1. Cs2CrOBr5 (I4mm): DFT (r2SCAN) (remark: doubtful) electron band mass 7.01 m_0
2. BaCdTiSe4 (P2_1/m): DFT-PBEsol (remark: doubtful) electron band mass 1.51 m_0
3. α-PbO2-type GeO2 (Pbcn), biaxial ε_∥ = -3%, (010) plane: hybrid DFT (HSE06) calculated bandgap energy 4.51 eV; vs measured: unstrained GeO2 (rutile, P42/mnm): optical gap = 5.35 eV (direct-allowed transition)
4. YBr3 (R-3): rVV10 elastic stiffness coefficient c13 5.73 GPa, elastic stiffness coefficient c33 23.15 GPa, elastic stiffness coefficient c44 5.59 GPa, Voigt-Reuss-Hill Poisson ratio ν_VRH 0.288
5. TiNi4S4 (I-42m): DFT (r2SCAN) mean density of states in a window of roughly ±0.2 eV centred on E_F 0.804 states/eV per atom, shear modulus (VRH average) 38.10 GPa, polycrystalline Young's modulus (Hill) 103.0 GPa, elastic stiffness coefficient c11 160.2 GPa, elastic stiffness coefficient c12 88.75 GPa, elastic stiffness coefficient c13 96.26 GPa
6. MgFeCl6 (R-3): optPBE-vdW net magnetization 0.50 μ_B/atom
7. MnCr2SnSe6 (R3): MACE-MPA-0 (machine-learned potential) E_form -0.41 eV per atom
8. SrCaSiO4 (Cmcm): MACE-MPA-0 (machine-learned potential) K_0 132 GPa